Simulation summary

1. [Sc(C6H5O7)(OH)(H2O)3]− in water, distorted capped trigonal prismatic, singlet, ligand bound by 1 alcohol OH and 2 carboxyl O, protonated at coordinated alcohol O; ligand, in any protonation state: citrate: ωB97M-V/SMD//B3LYP-D4 with no outer waters IAO partial charge of Sc 1.35 e, IAO-based charge of coordinated citrate -2.24 e, mean IAO charge of the aqua ligands 0.14 e, partial charge on the hydroxide ligand from intrinsic atomic orbital analysis -0.54 e, IAO partial charge of the most positively charged hydrogen atom 0.434 e